trigonal Al₂ZnNi₂ (No. 164) by HSE06 -> density of states within about 0.2 eV of the Fermi level 0.310 states/eV per atom